DFT results

Q: What does r2SCAN+rVV10 give for cubic PbS(100) on a monoclinic Ga2O3(100) substrate?
A: The ideal work of separation (W_sep) is 0.563 J m⁻², the shortest interatomic distance across the interface is 2.74 Å and the dipole-induced potential shift at the interface is -0.771 eV.